Simulation summary

Within HSE06, MgHg2Se3 in Imm2 is found to have a theoretical VBM–CBM gap of 0.97 eV. Within r²SCAN, iron dioxide in P42/mnm (without spin polarization) is found to have a density of 5.70 g/cm^3, an E_coh per atom of 4.67 eV atom⁻¹ and a Fermi-level density of states of 0.545 per eV per atom. BaMnBeAs2 in I-4m2 was studied in r²SCAN, where its density equals 5.38 g/cm^3, its decomposition energy (negative if stable) equals 51 meV atom⁻¹ and its E_coh per atom equals 3.80 eV atom⁻¹. Within HSEsol, lead chloride iodide in Pnma is found to have a magnetic moment of 0.00 μB per atom.